DFT results

C5FeO5 (C2/c), at 2 GPa by mTASK (remark: doubtful) → hole effective mass (harmonic mean over directions) 7.822 m_0